gallium grain boundary diffusion in fcc gold at the Σ9 (221)[1-10] symmetric tilt GB was studied in RPBE (remark: the same calculation in r2SCAN missed its lab check), where its ΔE<sub>sub</sub> of Ga relative to the most stable Ga state there equals 0.00 eV, its energy difference between the substitutional Ga–vacancy pair on Au sites and the most stable state of Ga there equals 0.22 eV and its E(Ga interstitial or interstitialcy) − E(most stable Ga state there) equals 0.16 eV.